Computed values

An O atom (bonded to 2 Ga and 1 Zn at 1.83 to 1.91 Å) in amorphous InGaZnO4 of low density (4.75 g/cm³) (defect-free, quenched sample 7) was studied in LAK on r2SCAN geometries (remark: such values missed their lab check; a learned potential made the glass), where its ¹⁷O quadrupolar coupling constant C_Q equals 4.35 MHz.